Rb3KZn2Ge2 [Pm], Ba substituting for Rb (site 3 of 3), 1 in 12 by HSE06 (remark: doubtful) -> total magnetic moment per cell 0.250 μB, largest local magnetic moment (spin contribution) 0.020 μB
HfZrSSe3 [P2/m, #10] by HSE06+D3(BJ) -> calculated largest gap near EF 0.932 eV, calculated HOMO-LUMO gap 0.932 eV